Calculated properties

formula, case, method, remark, "outward dipole moment of the cell with the products adsorbed, relative to the unreacted surface [e Å]"
α-cristobalite SiO2(101) with 4.9 single silanols per nm², "etch step (*O)3SiF + CF4(g) → (*O)2SiF2 + *OCF3 (CF4 breaking the Si-O back bond), 1.63 nm² cell", r2SCAN+rVV10, -, -0.10
"Si(100)-(2×1), with one F on each dimer atom", "etch step F2(g) → F (on a further Si) + F (on the site's neighbour Si), with the surface's As-Si and Si-Si parted (the first reaction of F2 near the Si-Si back bond of (*Si)2(*SiF)SiF; doped with As; As in place of a subsurface Si, two bonds from the site), 1.18 nm² cell", r2SCAN+rVV10, "for very heavy doping, and the dopant's effect is uncertain by about 0.1 eV", -0.10